Calculated properties

K2ZnH4 [Pnma]; HSE06; electronic dielectric constant: 2.85; optical refractive index: 1.69; optical birefringence: 0.006; reflectance in the transparent region below the gap: 0.066; electronic contribution to the polarizability: 10.3 Å³ per formula unit
Ba3MnTa2O9 [P-3m1]; r²SCAN+U; cV(298 K): 0.316 J g⁻¹ K⁻¹
O3-NaCrO2 [R-3m]; r²SCAN+U and HSE06; static dielectric constant: 8.3
SrInF5 [C2/c], electron transport; HSE06 + spin-orbit coupling; S (300 K, doping 1e+18 cm⁻³): -430 μV/K; S (300 K, doping 1e+19 cm⁻³): -237 μV/K; S (300 K, doping 1e+20 cm⁻³): -82 μV/K
SrMo6S8 [R-3]; r2SCAN; mean on-site interatomic force constant (IFC) for Sr: 54 N/m; mean on-site interatomic force constant (IFC) for Mo: 289 N/m; mean on-site interatomic force constant (IFC) for S: 146 N/m
MgNiF6 [R-3], free holes; r²SCAN+U + spin-orbit coupling (remark: The holes are so heavy that they may hop rather than move in bands, which the calculation assumes); S (900 K, doping 1e+18 cm⁻³): 929 μV/K; S (900 K, doping 1e+19 cm⁻³): 731 μV/K; S (900 K, doping 1e+20 cm⁻³): 532 μV/K; S (900 K, doping 1e+21 cm⁻³): 334 μV/K
Pr(SO4)Cl [P2_1/c]; r2SCAN; √⟨u_a²⟩ of Pr at 298 K: 0.077 Å; rms displacement of Pr along the b axis at 298 K: 0.078 Å; 298 K rms displacement ⟨u_c²⟩^(1/2) of praseodymium atoms: 0.095 Å; √⟨u_a²⟩ of S at 298 K: 0.072 Å; rms displacement of S along the b axis at 298 K: 0.077 Å; 298 K rms displacement ⟨u_c²⟩^(1/2) of sulfur atoms: 0.086 Å
AgMg2F5 [Cmcm], T/K = 300; r2SCAN; frequency below which phonons contribute 50% of κL in 100 nm grains: 107 cm-1; frequency below which phonons contribute 90% of κL in 100 nm grains: 337 cm-1